6H-SiC (P63mc)
functional: r2SCAN0
calculated band gap: 3.94 eV
expt.: band gap = 2.86 eV (6H, 298 K, indirect)

Hf2SSeTe2 (Pmm2), at 0.5 GPa
functional: MACE-MPA-0 (machine-learned potential)
V/N: 28.9 Å³ per atom

Sc5Rh4Cu (P4/mmm), under +4.5% shear between [100] and [001]
functional: vdW-DF-C09
DOS within ~0.2 eV of E_F: 0.439 states/eV per atom

C14H24Pb2 (C2/m)
functional: DSH
calculated smallest direct gap: 7.391 eV